Calculated properties

lutetium orthoniobate (space group P2/c, #13); DFT-r2SCAN; a-axis length 5.058 angstrom; b lattice parameter 5.362 angstrom; lattice constant c 5.257 angstrom; ρ 7.765 g cm⁻³; ⟨dNN⟩ 1.962 angstrom; interaxial angle β in the conventional cell 95.36 degrees
AlBN2 (space group Cm, #8), [010] axis strained uniaxially by +4.5%; HSE06@PBE; calculated lowest direct bandgap 4.436 eV
Sc2BiAlO6 (space group R3); MS2; CBM effective mass 0.87 mₑ
PtPd2NiGe4 (space group Pm, #6), (001) plane strained biaxially by -1.5%; DFT-PBE; calculated band gap 0.00 eV
BiInO2Te (space group I4mm, #107); DFT-PBE; D(E) averaged from about 0.2 eV below to about 0.2 eV above EF 0.200 states/eV per atom
aluminum orthophosphate (space group I-4, #82), [110] axis strained uniaxially by +2.4%; AM05; strain energy 0.906 meV/atom; uniaxial stress σ (positive in tension) 0.874 GPa
lithium indate (space group I41/amd, #141), [001] axis strained uniaxially by -2%; DFT (LDA); strain energy 1.098 meV/atom; uniaxial stress σ (positive in tension) -1.453 GPa
Sr2ZnWS6 (space group Fm-3m, #225); DFT-PBE; D(E) averaged from about 0.2 eV below to about 0.2 eV above EF 0.263 states/eV per atom
SnSiO4 (space group Cmmm, #65), [100] axis strained uniaxially by -1%; HSE06@PBE; calculated lowest direct bandgap 3.755 eV
Ta3WMo3 (space group R3m, #160); DFT-PBEsol; formation enthalpy -0.14 eV per atom
Gd2Au2GaBi (space group P-6m2, #187); DFT-PBE; net magnetization 2.41 μB per atom
Mg2SiSe6S, two-dimensional (2D) nanosheet, biaxial in-plane strain ε = +1.5%; DFT-PBE (remark: doubtful: the cells may differ in a second way, such as a distortion that only some of them made, so their differences needn't come from the stated change); ⟨dNN⟩ 2.366 angstrom; vertical distance between the top and bottom atoms 3.380 angstrom; shortest Si nearest-neighbour distance 2.272 angstrom; longest Si bond length in the first coordination shell 2.332 angstrom